First-principles data

Q: What does rev-vdW-DF2 give for the reaction C2H6* → 2 CH3* on Ru(10-15) (remark: this method missed its lab check)?
A: The reaction barrier measured from the adsorbed reactant is 1.47 eV and the ETS relative to the gas-phase reactant is 0.99 eV.

Task: estimate the optB88-vdW//rev-vdW-DF2 result for ligand loss from Mo((CH3)3CN)(N(CH3)2)* to give Mo(N(CH3)2)* and (CH3)3CN* on Mo(321) (remark: the same calculation in rev-vdW-DF2 missed its lab check; a ligand is bound by another atom than usual).
Answer: reaction barrier measured from the adsorbed reactant 0.56 eV

Task: estimate the r2SCAN+rVV10//rev-vdW-DF2 result for Rh(CO)* → Rh* + CO* on the Rh(211) surface (remark: the same calculation in rev-vdW-DF2 missed its lab check; the slab's lower magnetic state isn't used).
Answer: reaction barrier measured from the adsorbed reactant 0.24 eV

Q: What does rev-vdW-DF2 give for the decomposition of SiCl2SiCl3* to SiCl3* + SiCl2* on the Si-terminated (10-11) facet of hexagonal-phase MoSi2 (remark: this method missed its lab check)?
A: The reaction barrier measured from the adsorbed reactant is 0.33 eV.

Q: What does RPBE//rev-vdW-DF2 give for *CHCH(O)CHC → *CCHCH(C)O + *H over Ir(111)?
A: The reaction barrier measured from the adsorbed reactant is 0.63 eV.

Q: What does rev-vdW-DF2 give for MoO2(NH)Br2_ads → MoO2Br2_ads + NH_ads on Mo2N(001) (β phase, Mo/N surface termination) (remark: this method missed its lab check)?
A: The reaction barrier measured from the adsorbed reactant is 1.30 eV.

Q: What does rev-vdW-DF2 give for the surface reaction TiBr2(ads) → TiBr(ads) + Br(ads) on C49-TiSi2(021) with Si termination (lattice parameters a < c < b) (remark: this method missed its lab check)?
A: The reaction barrier measured from the adsorbed reactant is 0.28 eV.

Q: What does optB88-vdW//rev-vdW-DF2 give for the reaction Co(Cp)* → Co(cyclo[CCHCHCHCH])* + H* on Al/Co-terminated CoAl(110) (remark: the same calculation in rev-vdW-DF2 missed its lab check)?
A: The reaction barrier measured from the adsorbed reactant is 1.20 eV.